DFT results

charge-compensated Y-doped tetragonal Hf₀.₅Zr₀.₅O₂ (P42/nmc) with Y on 12.5% of cation sites and vacancies on 3.12% of O sites (ε_xx = ε_yy = +2% referred to the polar phase's (001) plane, this phase's own lowest-energy orientation, one SQS realization, Hf₁₄Zr₁₄Y₄O₆₂) was studied in r2SCAN+rVV10 (remark: not checked against measurements; the tetragonal cell is distorted, and is tetragonal only on average), where its average ion-clamped dielectric constant ε_∞ equals 4.70.

Within hybrid DFT (HSE06), the P21/c monoclinic phase of ZrO₂ with Ga dopants on 3.12% of cation sites and Ta co-dopants on 3.12% (zero external stress, random alloy modelled by one Zr₃₀GaTaO₆₄ SQS) (remark: not checked against measurements) is found to have an average ion-clamped dielectric constant ε_∞ of 4.52.

Within r2SCAN+rVV10, charge-compensated Ga-doped tetragonal ZrO₂ (P42/nmc) with Ga on 6.25% of cation sites and vacancies on 1.56% of O sites (ε_xx = ε_yy = -1% referred to the polar phase's (001) plane, this phase's own lowest-energy orientation, one SQS realization, Zr₃₀Ga₂O₆₃) (remark: not checked against measurements) is found to have an average ion-clamped dielectric constant ε_∞ of 5.02.

tetragonal (P42/nmc) Hf0.5Zr0.5O2 with Y on 12.5% of the cation sites and compensating vacancies on 3.12% of the O sites (stress-free, one quasi-random Hf14Zr14Y4O62 cell) was studied in DFT-LDA (remark: not checked against measurements), where its average ion-clamped dielectric constant ε_∞ equals 5.23.

Within DFT (r2SCAN), dual cation-doped m-ZrO₂ (P21/c) with La on 6.25% and Ce on 3.12% of cation sites and charge-compensating vacancies on 1.56% of O sites (zero external stress, random alloy modelled by one Zr₂₉La₂CeO₆₃ SQS) (remark: not checked against measurements) is found to have an average ion-clamped dielectric constant ε_∞ of 4.90.

Within DFT (r2SCAN), Nb,N-codoped t-ZrO₂ (P42/nmc) with 3.12% Nb on the cation sublattice and 1.56% N on the anion sublattice (zero external stress, random alloy modelled by one Zr₃₁NbO₆₃N SQS) (remark: not checked against measurements) is found to have an average ion-clamped dielectric constant ε_∞ of 5.16.

oxygen-deficient tetragonal Hf₀.₇₅Zr₀.₂₅O₂ (P42/nmc), 6.25% of O sites vacant with no charge compensation (zero external stress, random alloy modelled by one Hf₂₄Zr₈O₆₀ SQS) was studied in DFT-LDA (remark: not checked against measurements; the cell is held, and may deform if free; the gap is narrow, which makes responses unsure), where its average ion-clamped dielectric constant ε_∞ equals 6.62.

Within hybrid DFT (HSE06), Sc,F-codoped polar orthorhombic ZrO₂ (Pca2₁) with Sc on 12.5% of cation sites and F on 6.25% of anion sites (zero external stress, random alloy modelled by one Zr₂₈Sc₄O₆₀F₄ SQS) (remark: not checked against measurements) is found to have an average ion-clamped dielectric constant ε_∞ of 4.50.